Computed values

r2SCAN+rVV10 run on single Mn atom adsorbed on Au(111) at a biaxial strain of −1.5% finished: shortest distance to an Au atom at the transition state of the lowest-barrier hop = 2.53 Å, height above the topmost atom of the clean surface at the saddle point of the lowest-barrier hop = 1.91 Å, Bader charge at the saddle point of the lowest-barrier hop = 0.86 e, adatom local spin magnetic moment, magnitude, by Hirshfeld analysis at the saddle of the minimum-barrier hop = 4.88 μ_B